Simulation summary

formula	space group	functional	average volume per atom [Å³ per atom]
monoclinic Ba2RhAg2	C2/m	r²SCAN	29.3
orthorhombic BaSrSnSe4	Ama2	r²SCAN+rVV10	32.2
cubic Ca3Cu6Al2	Im-3m	r²SCAN	17.8
orthorhombic TaFeNiRu	Pmmm	r²SCAN	13.3